Computed values

HSE06 hybrid DFT run on TiSe in Pnma, no. 62 finished: calculated E_gap = 0.00 eV
HSE06 hybrid DFT run on In4GaP4As in I-4m2, (100) surface, 6.2 Å film finished: calculated E_gap = 0.85 eV
GGA-PBEsol run on MnFe2Ni (11-20) surface in P-6m2, no. 187, film thickness 6.1 Å (remark: doubtful) finished: calculated E_gap = 0.00 eV
r2SCAN meta-GGA run on Cd4ZnS4Se (11-20) surface in R3m, no. 160, film thickness 8.2 Å finished: calculated E_gap = 2.12 eV
HSEsol run on LaYFe2CGe2 (010) surface in Cm, no. 8, film thickness 6.0 Å finished: calculated E_gap = 0.00 eV
HSE06 hybrid DFT run on WGaSe4 in C2/m, no. 12 finished: calculated E_gap = 0.00 eV
r2SCAN+D3(BJ) run on KCaBrI2 in P21/m, (100) surface, 17.5 Å film finished: calculated E_gap = 4.39 eV
HSE06 hybrid DFT run on SrIr2SnSb in P4/nmm, (100) surface, 4.4 Å film finished: calculated E_gap = 0.00 eV